Compound & Space group & experiment & Method & Band gap by HSE06 [eV] \\
\hline
MnO & F-43m & MnO (manganosite, Fm-3m): band gap = 3.6 eV & HSE & 1.94 \\
Rb$_2$CoFeO$_4$ & Pc, No. 7 & - & HSE & 2.85 \\
V$_5$F$_{12}$ & C2, No. 5 & - & HSE & 1.23 \\
LiAg$_2$BiNiO$_5$ & C2/m, No. 12 & - & HSE & 1.23 \\